Simulation summary

| Compound | Space group | System | Functional | Remark | Result |
|---|---|---|---|---|---|
| zinc-blende GaP | F-43m | interstitial P, in its lowest form at each charge | HSE06 | a charge isn't stable at this strain; not checked against measurements | change in formation energy at -2% biaxial strain in the (001) plane in the most favourable orientation (charge 0) 231 meV |
| NiCl2* + SiCl3* -> NiCl* + SiCl4* on Si-terminated NiSi2 (111) | - | - | harmonic transition-state theory on rev-vdW-DF2 | this method missed its lab check on barriers; a lower minimum lies just before the saddle; only an estimate, as no saddle converged; further bonds break past the saddle | log10 of the forward rate constant in s⁻¹ (200 °C, per site at unit coverages) 5.3; log10 of the forward rate constant in s⁻¹ (300 °C, per site at unit coverages) 6.4; log10 of the forward rate constant in s⁻¹ (400 °C, per site at unit coverages) 7.1 |
| the aqueous oxidation of the Ge-Ge bond of Ge(GeH3)2F-GeH3 (a cluster model of germanium) by HO2⁻ | - | 3 further explicit waters, etchant at 1 mol/L, multistep oxidation | LC-ωPBE-D3(BJ)/SMD//B3LYP-D4 | this method missed its lab check | Gibbs energy of the reactant complex relative to the separated reactants (25 °C) 16.7 kJ/mol; Gibbs energy of the intermediate relative to the separated reactants (adduct, 25 °C) -4.5 kJ/mol; Gibbs energy of the second transition state relative to the separated reactants (Ge-O forms, Ge-Ge breaks and O-O breaks, 25 °C) 103.7 kJ/mol; Gibbs energy of the product complex relative to the separated reactants (25 °C) -368.4 kJ/mol |
| MoCl5(ads) → MoCl4(ads) + Cl(ads) on the Mo(321) surface | - | - | optB88-vdW//rev-vdW-DF2 | the same calculation in rev-vdW-DF2 missed its lab check; the saddle has no imaginary mode on a rigid slab; it probably has a faster way to split; the saddle is mainly another motion than the bond's breaking; further bonds break past the saddle | activation barrier from the adsorbed reactant 0.00 eV; energy of the transition state relative to the gas-phase reactant -6.90 eV |
| surface step Rh(CH2CHCH2)2* + O* → Rh(CH2CHCH2)(CH2CHCH)* + OH* on the (211) face of rhodium | - | - | optB88-vdW//rev-vdW-DF2 | this method puts whole depositions too far uphill | reaction energy (each species adsorbed separately) -0.25 eV |
| monoclinic HfO2 | #14 | O(i), in the q = -2 charge state | r2SCAN | - | Bader charge of O (one atom 0.0 Å from the defect's centre) -1.28 e; Bader charge of Hf (mean over 2 atoms 2.1 Å from the defect's centre) 2.62 e; Bader charge of Hf (one atom 2.2 Å from the defect's centre) 2.65 e; Bader charge of O (one atom 2.3 Å from the defect's centre) -1.28 e; Bader charge of O (one atom 2.4 Å from the defect's centre) -1.28 e; Bader charge of O (one atom 2.5 Å from the defect's centre) -1.28 e |
| structural model 2 of SiO2 on (001)-oriented Si | - | O atom (bonded to 2 Si at 1.59 to 1.84 Å with an angle of 90°; 0.0 Å from the defect's centre; 2.6 Å into the amorphous SiO2 from the interface) at an O dangling bond (backed by one Si) (charge -1; 2.6 Å into the amorphous SiO2 from the interface) in a stack | PBEsol ΔSCF on HSE06 geometries | atoms' shifts narrowly missed their lab check; one small model of the interface | core-level O 1s binding-energy shift (relative to the mean line inside the amorphous SiO2 without the defect) -3.07 eV; initial-state part of the O 1s shift (relative to the mean line inside the amorphous SiO2 without the defect) -2.61 eV; final-state (screening) part of the O 1s shift (relative to the mean line inside the amorphous SiO2 without the defect) -0.46 eV |
| decomposition of adsorbed Ta(NH)I2 to adsorbed Ta(NH)I and adsorbed I on the nitrogen-terminated (10-11) face of ε-TaN | - | - | rev-vdW-DF2 | this method missed its lab check | activation barrier from the adsorbed reactant 0.23 eV |